First-principles data

[transition-state theory on HSE06-D3(BJ)//r2SCAN+rVV10] a-HfO2 with an OH site density of 6.7 sites/nm², MoO2Cl2 adsorbed on a full inhibitor layer of butanethiol (bound by BuSH + OH* → C4H9S* + H2O; 3.3 per nm²), in-plane cell area 1.19 nm², pressure of the gas 10 Pa (remark: not checked against measurements; one patch of a glass that a learned potential made; with estimated vibrations): log10(equilibrium coverage) of the molecularly adsorbed species at 400 °C, as a fraction of sites and with reactions neglected = -3.8
[rev-vdW-DF2] MoO(OH)Br2/Mo3Si(110) (Si-terminated): shortest Mo–Si bond length between adsorbate and surface = 2.40 Å, shortest adsorbate-surface Mo-Mo bond length = 2.81 Å, shortest Br–Mo bond length between adsorbate and surface = 2.85 Å, shortest O–Si bond length between adsorbate and surface = 1.74 Å, shortest O–Mo bond length between adsorbate and surface = 2.18 Å, r_max(Mo–Br), adsorbate-internal bonds = 2.75 Å
[RPBE] the Ni vacancy on Ni/Si-terminated fluorite NiSi2(331), ideal cut, lowest-energy termination (remark: not checked against measurements; its lowest form is Si vacancy plus Si on Ni's site; which defect holds an off-stoichiometry is unsure; this ideal face wouldn't be stable in equilibrium): effective energy of formation at 300 °C with respect to the bulk stoichiometric crystal = 0.03 eV
[HSE06 on r2SCAN geometries] gallium arsenide GaAs (space group F-43m), vacancy Frank partial, Burgers vector 1/3⟨111⟩, line along ⟨110⟩, fault plane (111), core structure: 5/7 ring, with every atom fourfold, dipole array with cores 17 Å apart (remark: not checked against measurements; the cell has little or no gap, so it may not be converged): average line energy of the As- and Ga-terminated dislocation cores, sum of core, elastic strain and fault terms = 1.112 eV/Å